DFT results

Task: estimate the r²SCAN result for the recoil ejection of H from the surface of initially bare Mo(110), then modified (added H: 21.5 per nm²) (kick along the outward normal to the H atom, which has 2 H-Mo bonds to the surface and is outermost, 0.84 nm² cell at 0 K) (remark: this method missed its lab check on differences between elements' cohesive energies).
Answer: frozen-atom removal energy (to take neutral H far away with every atom frozen) 2.63 eV